Simulation summary

Calculations on PtCoCuNi5 (I212121) with EAM (force field) yield a transverse speed of sound in a polycrystal of 2.549 km/s and an elastic Debye temperature of 379.7 K. Calculations on the (010) surface plane of PdTiSi2 (Pmn21) (11.4 Å film) with DFT-PBE yield a density of states within about 0.2 eV of the Fermi level of 0.578 states/eV per atom. Calculations on the (111) surface plane of fcc Co (8.1 Å film) with revPBE (remark: doubtful: it includes the strain energy of another functional's geometry) yield a surface energy of 1.9 J/m². In the lab, Co (Fm-3m) shows a mean surface energy of 2.282 J/m² (high temperature, near melting point). Calculations on a neutral S vacancy (site 3 of 3) in Sn2S3Te (P3m1) (24-atom cell, from the pure elements) with PET-OMAD-S (machine-learned potential) (remark: doubtful: it includes the strain energy of another functional's geometry) yield a formation energy of 1.0 eV. Calculations on BAlAsBi (R3m) with DFT-PBEsol yield a theoretical band gap of 0.3 eV. With PET-MAD-S 1.6 (machine-learned potential), we obtain for the V_Pd^{0} defect in PdS2 (Pbca) (24-atom cell, S-rich) (remark: doubtful: it relaxed to a cell whose proportions differ from the given one's by over 8%) a formation energy of 1.1 eV. With HSE06@PBE, we obtain for the (001) surface plane of BiNaF6 (Fm-3m) (13.0 Å film) a theoretical smallest direct gap of 5.256 eV. Calculations on Zr4TaC5 (I4/mmm) with rev-vdW-DF2 yield a density of states within about 0.2 eV of the Fermi level of 0.201 states/eV per atom. Calculations on a (001) film of TaC (about 13 Å thick, with Zr for the outermost Ta) with DFT-PBEsol yield a work function of 3.3 eV. Calculations on the Ga_Al defect (site 5 of 8) in Al8MoTi3 (Imm2) (12.5% Ga) with DFT-r2SCAN yield a density of states within about 0.4 eV of the Fermi level of 0.507 states/eV per atom. With BLYP, we obtain for a (111) film of NiSi2 (about 9 Å thick, with V for the outermost Si) a density of states within about 0.2 eV of the Fermi level of 0.601 states/eV per atom, a spin polarisation near the Fermi level of 64.77 % and a largest spin moment on one atom of 1.134 μB. With MACE-MPA-0 (machine-learned potential), we obtain for the (11-20) surface of HgZnSSe (P3m1) (8.1 Å film) a surface energy of 0.1 J/m². Calculations on the Bi_Nb defect in NbBaS3 (P63/mmc) (1 in 6) with PET-OMAD-S (machine-learned potential) yield a substitution energy of 2.8 eV. Calculations on the (11-20) surface plane of ordered Sn0.25Ge0.75 (R3m) (8.5 Å film, hydrogen-capped) with RPBE yield an electron affinity of 3.7 eV. With DFT-r2SCAN, we obtain for the (10-10) surface plane of ScMg2 (P63/mmc) (11.1 Å film) a density of states within about 0.2 eV of the Fermi level of 1.124 states/eV per atom. With DFT-PBEsol, we obtain for the La_Sr defect (4-fold site) in Sr5Si2Se (P4/mmm) (20% La) a density of states within about 0.4 eV of the Fermi level of 0.698 states/eV per atom. With DFT-PBEsol, we obtain for the V_Te^{0} defect (site 1 of 4) in Zn2MgTe3 (P-4m2) (24-atom cell) a mean outward shift of the defect site's first shell of neighbours of -0.279 Å and a largest shift of a host atom of 1.034 Å. With PW91, we obtain for the (11-20) surface plane of ordered ZnSe0.5Te0.5 (P3m1) (4.1 Å film) an electron affinity of 2.8 eV. With PBE+rVV10L, we obtain for CdYRbAs2 (Cmc21) (remark: doubtful: it includes the strain energy of another functional's geometry) a formation energy of -0.7 eV per atom. With rev-vdW-DF2, we obtain for a sheet of ZnCl2 (R-3m) (2 layers) a cleavage energy of 0.2 J/m². Calculations on ordered Hf0.25Zr0.75N (P-1) with DFT-PBEsol yield a lattice constant a of 3.203 Å, a lattice constant b of 7.186 Å and a lattice constant c of 8.498 Å. Calculations on the Si_i^{0} defect in alpha-Pt2Si (24-atom cell) with DFT-PBEsol yield a largest shift of a host atom of 0.140 Å. Calculations on the (110) surface plane of clinocervantite (SbO2) (10.1 Å film) with DFT-PBEsol yield a work function of 5.9 eV. With optB88-vdW, we obtain for the (11-20) surface plane of CsSbF6 (R-3) (7.6 Å film) a surface energy of 0.2 J/m². Calculations on InGa5Se6 (Cm) with HSE06@PBE yield a theoretical band gap of 1.5 eV. With HSE06@PBE, we obtain for LiGaCl4 (C2/m) a theoretical smallest direct gap of 4.501 eV. Calculations on a neutral Si-on-C antisite (next to 1 Hf and 3 Si) in HfSiC2 (P63mc) (32-atom cell) with HSE06@PBE yield a theoretical widest gap near the Fermi level of 1.363 eV and a theoretical gap between filled and empty levels of 1.363 eV. With DFT-PBE, we obtain for the (100) surface of InAlO3 (C2/m) (12.8 Å film) a theoretical band gap of 2.4 eV. Calculations on a neutral Ge vacancy (site 4 of 9) in Ge9Si (Cm) (30-atom cell) with optB88-vdW yield a theoretical gap between filled and empty levels of 0.000 eV. With optB88-vdW, we obtain for the V_Ge^{0} defect in GeSnSSe (R3m) (28-atom cell) a theoretical gap between filled and empty levels of 0.000 eV. Calculations on the (0001) surface plane of ilmenite SnZnO3 (14.3 Å film) with DFT (LDA) (remark: doubtful: it includes the strain energy of another functional's geometry) yield a surface energy of 0.5 J/m². With rigid-ion Morse (force field), we obtain for Ti4CaSrBa2O12 (I4/mmm) a bulk modulus of 167 GPa.